Computed values

compound  symmetry  theory  shear modulus of elasticity [GPa]  Young modulus [GPa]  Poisson ratio  volumetric mass density [g/cm3]  hydrostatic bulk modulus [GPa]  universal elastic anisotropy index
Ca3PtIn5  P-62m  DFT (r2SCAN)  29.9  75.1  0.26  6.52  51.4  1.9
Cr4Mn  C2/m  DFT (r2SCAN)  47.4  121  0.28  6.48  89.3  9.1
Zn2SrAs2  I4/mmm  DFT (r2SCAN)  18.3  49.6  0.35  5.62  56.5  8.2
GdInO3  Pnma  DFT (r2SCAN)  63.8  170  0.33  8.05  161  0.28
Pd6In2B  Fm-3m  DFT (r2SCAN)  36.5  102  0.39  10.7  162  0.04
Mo2RuTe4  P1  r2SCAN+rVV10  25.1  63.6  0.27  7.55  45.4  2.6
Ga2Nb3  P4/mbm  DFT (r2SCAN)  107  267  0.25  8.30  179  0.18
Zr3Pd  Cmcm  DFT (r2SCAN)  31.1  85.2  0.37  7.45  106  0.49
Nb3NiSi3  C2/m  DFT (r2SCAN)  106  272  0.28  6.89  208  0.21
PtFe7  Im-3m  DFT (r2SCAN)  82.8  218  0.31  9.84  196  0.49
Ni2PdF8  C2/m  r2SCAN+U  33.4  88.7  0.33  4.90  85.2  1.4
CuLa2Si  Amm2  DFT (r2SCAN)  23.4  61.0  0.30  5.95  51.4  0.74
Cu3Pt3Ti2  R32  DFT (r2SCAN)  59.9  162  0.35  12.7  179  0.34
Al4RhMg  Pmma  DFT (r2SCAN)  52.8  133  0.26  3.80  94.0  0.30
TiScS  P4/nmm  DFT (r2SCAN)  65.7  162  0.23  3.80  101  0.71
La6ScSe8  Fm-3m  r2SCAN+rVV10  33.8  86.8  0.28  5.74  67.1  2.2